Simulation summary

Compound & Space group & Method & Remark & Highest Γ-point phonon frequency [1/cm] \\
\hline
rhombohedral FePd₅ intermetallic & R32, no. 155 & EAM (force field) & without LO-TO splitting & 216 \\